DFT results

amorphous InGaZnO₄ quenched at 270 K/ps, O atom (bonded to 1 In and 2 Ga at 1.83 to 2.17 Å), undefected host, quenched structure no. 6 by r²SCAN (remark: such values missed their lab check; a learned potential made the glass) -> ¹⁷O NMR quadrupolar coupling parameter C_Q 4.43 MHz, η_Q 0.55